Task: estimate the r²SCAN+rVV10 result for Ni5PTe2 (I4/mmm, tetragonal) (same cell size and shape as Ni5AsTe2).
Answer: calculated energy gap 0.00 eV

Task: estimate the DFT (PBEsol) result for the rubidium tin phosphide RbSnP (P3m1, trigonal).
Answer: enthalpy of formation -0.34 eV/atom

Q: What does DFT (r2SCAN) give for the rubidium mercury scandium fluoride RbHgScF6 (P312, trigonal) (+1.2% uniaxial strain parallel to [11-20])?
A: The lattice constant a is 5.887 Å, the calculated density is 4.272 g/cm³, the mean nearest-neighbour distance is 2.148 Å, the d_min(Rb–first shell) is 2.832 Å, the longest Rb–neighbour distance in the first coordination sphere is 2.845 Å and the mean ε_trans is -0.582 %.

Q: What does SG4 give for CaYCuS3 (C2/m)?
A: The me* is 0.36 m_0.

Task: estimate the GAM result for ordered Cd0.5Hg0.25Zn0.25Se (P-4m2, tetragonal).
Answer: volume per atom 30.1 Å^3/atom

Task: estimate the DFT (r2SCAN) result for the lanthanum aluminum telluride La2AlTe (P4/mmm, tetragonal) (same cell size and shape as La2GaTe).
Answer: electronic density of states near the Fermi level (within about 0.2 eV) 0.785 states/eV per atom, mean Fermi velocity ⟨vF⟩ 3.375 10⁵ m/s, isotropically averaged Drude plasma energy 3.111 eV, ab-plane unscreened plasma frequency 2.815 eV, Drude plasma energy ħω_p along the c axis 3.631 eV and orientationally averaged ρλ figure of merit 21.80 10⁻¹⁶ Ω m²

Q: What does Tersoff (force field) give for zinc-blende Si0.5Ge0.5 (F-43m, cubic) (+2.4% uniaxial strain parallel to [001])?
A: The frequency of the lowest Γ-point optical mode (negative values denote imaginary frequencies) is 430.0 1/cm.

Task: estimate the HSE06@PBE result for GaB2N2P (I-4m2, tetragonal) ((001) plane strained biaxially by -1.2%).
Answer: calculated energy gap 1.81 eV

Q: What does BLYP give for the barium ruthenium lead oxide BaRuPb2O6 (R-3, rhombohedral) (same cell size and shape as CaRuPb2O6)?
A: The total magnetic moment per atom is 0.15 μB/atom.

Q: What does hybrid DFT (HSE06) give for ordered Sr0.75Ca0.25SbN (Cm, monoclinic)?
A: The energy of mixing ΔE_mix (reference states: CaSbN and SrSbN, both in space group P21/m) is 8.786 meV atom⁻¹.

Task: estimate the DFT (r2SCAN) result for the barium indium oxide Ba3InO (Pm-3m, cubic).
Answer: electronic density of states near the Fermi level (within about 0.2 eV) 0.938 states/eV per atom, G_VRH 15.98 GPa, polycrystalline Young's modulus (Hill) 41.65 GPa, elastic stiffness constant C11 52.32 GPa, elastic stiffness constant C12 26.87 GPa and elastic stiffness constant C44 18.60 GPa

Q: What does MACE-MPA-0 (machine-learned potential) give for the Ta-Fe-Ir-Zn compound TaFeIrZn (F-43m, cubic)?
A: The G_VRH is 70.00 GPa, the polycrystalline Young's modulus (Hill) is 190.1 GPa, the elastic stiffness constant C11 is 265.3 GPa, the elastic stiffness constant C12 is 201.6 GPa, the elastic stiffness constant C44 is 117.7 GPa and the VRH Poisson's ratio is 0.358.